[r2SCAN] cesium strontium hydride (CsSrH3) (space group No. 221): density = 3.222 g/cm³, mean distance to the nearest neighbour = 2.635 Å, lattice constant a = 4.866 Å, mean distance from the Sr site to its 6 nearest neighbours = 2.433 Å
[r2SCAN+rVV10] HfZrSnTe6 (space group P3m1): density = 6.704 g/cm³, mean distance to the nearest neighbour = 2.913 Å, lattice constant a = 4.028 Å, lattice constant c = 20.34 Å, mean distance from the Sn site to its 6 nearest neighbours = 2.929 Å